First-principles data

Crystal, Space group, Case, Theory, Minimum optical phonon frequency ω_min at the Γ point (imaginary modes negative) [cm^-1]
AlB2-type YB2, -, -2% biaxial strain in the (0001) plane, PET-MAD-S 1.6 (machine-learned potential), 320.8
Ni5In4Sn, Cm, -, PET-OMat-S (machine-learned potential), 50.11